DFT results

rhombohedral Ti2Ru3Sn2 [No. 160], neutral missing Sn atom, in the tin-rich limit / r²SCAN / defect formation energy 2.4 eV
trigonal K3BiAs6Se12 [No. 147], neutral missing Se atom, in the selenium-rich limit / r²SCAN / defect formation energy 1.2 eV
hexagonal MnNb3Se6 [No. 182], neutral missing Se atom, in the selenium-rich limit / r²SCAN+rVV10 / defect formation energy 3.6 eV
orthorhombic lutetium orthovanadate [No. 63], neutral missing vanadium atom, in the vanadium-rich limit / r²SCAN / defect formation energy 12.9 eV
YMn7O12 [Im-3], neutral O vacancy, O-rich / r²SCAN / defect formation energy 4.0 eV
monoclinic Cu2Ga2TeSe3 [No. 5], neutral missing Se atom, in the selenium-rich limit / r²SCAN+rVV10 / defect formation energy 2.7 eV
cubic Ti7TaN8 [No. 225], neutral missing N atom, in the nitrogen-rich limit / r²SCAN / defect formation energy 2.8 eV
orthorhombic Y3GaO6 [No. 36], neutral missing O atom, in the oxygen-rich limit / r²SCAN / defect formation energy 5.1 eV
monoclinic Cs2SiS3 [No. 12], neutral missing Si atom, in the silicon-rich limit / r²SCAN+rVV10 / defect formation energy 3.7 eV
monoclinic lanthanum magnesium titanate [No. 14], neutral missing La atom, in the lanthanum-rich limit / r²SCAN / defect formation energy 13.1 eV
orthorhombic MgInCrS4 [No. 74], neutral missing In atom, in the indium-rich limit / r²SCAN / defect formation energy 5.3 eV
orthorhombic ScSbTe3 [No. 62], neutral missing Te atom, in the tellurium-rich limit / r²SCAN+rVV10 / defect formation energy 1.7 eV
tetragonal HfNi2Rh [No. 123], neutral missing Hf atom, in the hafnium-rich limit / r²SCAN / defect formation energy 5.0 eV
CaNb8O14 [Pbam], neutral O vacancy, O-rich / r²SCAN / defect formation energy 4.9 eV
tetragonal Sr3LaV3O10 [No. 123], neutral missing vanadium atom, in the vanadium-rich limit / r²SCAN / defect formation energy 4.1 eV
CuScSe2 [P3m1], neutral Se vacancy, Se-rich / r²SCAN / defect formation energy 2.8 eV
monoclinic CdZn2Te3 [No. 9], neutral missing Cd atom, in the cadmium-rich limit / r²SCAN+rVV10 / defect formation energy 2.5 eV
La2Zr2N3 [C2/m], neutral N vacancy, N-rich / r²SCAN / defect formation energy 4.2 eV
monoclinic SbAs3Te6 [No. 8], neutral missing Te atom, in the tellurium-rich limit / r²SCAN+rVV10 / defect formation energy 0.8 eV
TlTcO3 [Pm-3m], neutral O vacancy, O-rich / r²SCAN / defect formation energy 3.3 eV
trigonal GaIr2O6 [No. 150], neutral missing O atom, in the oxygen-rich limit / r²SCAN / defect formation energy 3.6 eV
YN [F-43m], neutral N vacancy, N-rich / r²SCAN / defect formation energy 4.3 eV
rhombohedral AlGeTe [No. 166], neutral missing Te atom, in the tellurium-rich limit / r²SCAN+D4 / defect formation energy 3.2 eV
rhombohedral La2InTe [No. 166], neutral missing Te atom, in the tellurium-rich limit / r²SCAN+rVV10 / defect formation energy 4.6 eV